Calculated properties

Crystal & Space group & Case & Method & Remark & Result \\
\hline
rhombohedral BiAlO3 & R3c & - & HSE06+D3 & - & enthalpy of formation -2.20 eV/atom \\
La4TeS3 & R-3m & - & DFT (LDA) & - & shear elastic modulus 41 GPa; modulus of elasticity 105 GPa \\
CdMnSnO4 & P4122 & - & DFT-HSE06 & - & largest atomic magnetic moment 4.22 μ_B; spontaneous magnetization 0.00 T; energy of the lowest non-ferromagnetic order relative to the ferromagnetic state -16 meV per magnetic atom \\
Li$_{4}$Ni$_{3}$Ti$_{3}$Sb$_{2}$O$_{16}$ & P1 & - & r2SCAN+U & - & enthalpy of formation -2.28 eV/atom \\
ZrNiH$_{3}$ & Cmcm & (010) surface, spin-paired calculation & DFT-r2SCAN & - & work function φ 3.10 eV \\
Zr$_{4}$N & Cmce & single cadmium impurity atom & DFT-r2SCAN & - & enthalpy of dissolution per Cd atom 0.90 eV; E$_{sol}$(Cd) at the solubility limit 1.36 eV; lattice volume change per dissolved cadmium atom -2.9 Å3 \\
spinel cadmium iron oxide & Fd$\bar{3}$m & (210) surface & r2SCAN+U & may be polar & γ$_{surf}$ 1.38 J m⁻² \\
Y3ScO6 & Ia-3 & - & DFT-r2SCAN & - & net magnetization 0.00 μB per atom \\
Ba2Zn3F10 & C2/m & - & DFT-r2SCAN & - & net magnetization 0.00 μB per atom \\
Y$_{3}$AlN & Pm$\bar{3}$m & - & r2SCAN, harmonic & - & lowest zone-center optical phonon frequency from r2SCAN (imaginary modes shown as negative) 143 cm^-1; r2SCAN maximum zone-center phonon frequency without the nonanalytic correction 423 cm^-1; lowest wavenumber of the cell-doubling phonons calculated with r2SCAN (negative if imaginary) 51 cm^-1; softest unstable phonon frequency calculated with the r2SCAN functional (negative, or 0 if there is none) 0 cm^-1; maximum phonon frequency (r2SCAN) 467 cm^-1; avg. phonon freq. (DFT, r2SCAN) 212 cm^-1 \\
BaAl$_{4}$Se$_{7}$ & Pc & - & DFT-PBEsol & - & shear elastic modulus 15 GPa; modulus of elasticity 38 GPa \\
Sc3HfN4 & Cmmm & - & DFT-r2SCAN & - & net magnetization 0.00 μB per atom \\
Sc$_{2}$Ni$_{2}$Sn & P4/mbm & - & BEEF-vdW & - & enthalpy of formation -0.61 eV/atom \\
NbPd$_{2}$ & Immm & (013) surface & DFT-r2SCAN & - & γ$_{surf}$ 2.13 J m⁻² \\
MgSb2Se4 & C2/m & - & DFT-r2SCAN & - & electronic dielectric permittivity ε$_{el}$ (r2SCAN meta-GGA) 9.95 \\
La$_{5}$As$_{4}$Te & Immm & - & r2SCAN+rVV10 & - & compression modulus 70 GPa \\
Nd2O2Se & P-3m1 & (01-11) surface & band alignment (HSE06, as a correction to r2SCAN+rVV10) & 4f levels left out & lowest carrier injection barrier from CdTe calculated with the HSE06 hybrid functional -0.37 eV; VBO for holes coming from CdTe (HSE06, most stable face) -0.37 eV; HSE06 conduction band offset relative to CdTe for the most stable surface 1.93 eV \\
GaOF & P4$_{1}$2$_{1}$2 & - & DFT-r2SCAN & - & depth of the in-gap state of the self-trapped hole 2.77 eV; self-trapping energy E$_{ST}$ of a hole 1.11 eV \\
Lu$_{2}$CoAl$_{3}$ & P6$_{3}$/mmc & (10$\bar{1}$0) surface & DFT-r2SCAN & - & γ$_{surf}$ 1.48 J m⁻² \\
Zn2Sn2As3P & C2 & (20-1) surface & DFT-r2SCAN & - & γ$_{surf}$ 0.70 J m⁻² \\
Ti$_{3}$TaAl$_{2}$C$_{2}$ & P3m1 & - & DFT-r2SCAN & - & enthalpy of formation -0.76 eV/atom \\
BaPdZn & P6$_{3}$/mmc & (10$\bar{1}$2) surface & DFT-r2SCAN & - & work function φ 2.72 eV \\
Sr$_{3}$Nb$_{2}$O$_{7}$ & I4/mmm & (101) surface & DFT-r2SCAN & - & work function φ 2.12 eV \\
Tl$_{2}$HgTe$_{2}$ & Pnma & spin-paired calculation & r2SCAN+rVV10 & - & mass per unit volume 8.49 g/cm3; cohesive energy (E$_{coh}$) 2.33 eV/atom \\